First-principles data

interstitially incorporated C close to where the Al<sub>2</sub>O<sub>3</sub> film meets the 4H-SiC(0001) substrate (2.8 Å into the amorphous Al2O3 from interface 1, the Si face, (0001), of 4H-SiC against Al2O3, bonded to 1 Al + 2 O at charge +2, bonded to 2 Al + 1 H + 1 O at charge -2) was studied in HISS (remark: one site in one model; its rebonding leaves an atom further out short of a bond; the defect moves or rebonds away from this site; its depth differs with its charge; the same calculation in HSE06 missed its lab check), where its defect effective U parameter centered on charge state +1 equals -0.03 eV.

Within r²SCAN+rVV10, a shorted capacitor of polar (Pca21) HfO2 (001) between W(110) electrodes (8 cation planes thick, bcc W strained to fit the film, abrupt single-domain model, polarization counted from cubic fluorite, with 1/2 O removed and 1/2 N added for each outermost cation at its top interface, polarized toward the top interface, at the interface that the polarization points toward) (remark: not checked against measurements; the film reconstructed here) is found to have an interfacial Hf–W contact density (Hf in the film, W in the electrode) of 30.6 per nm², a minimum Hf(film)–W(electrode) interatomic distance d<sub>min</sub> of 2.77 Å and a mean contact distance between the film's hafnium and the electrode's tungsten atoms of 3.22 Å.